First-principles data

NbCo2Ga (Fm-3m) | r2SCAN+SOC | magnetization M: 0.50 μ_B/atom [measured: saturation moment per atom 0.347 μB (at 4.2 or 5 K)]
As1 Sb1 Se2 U2 (P-4m2), m/n superlattice, m = 1, n = 1 | LDA | magnetization M: 0.79 μ_B/atom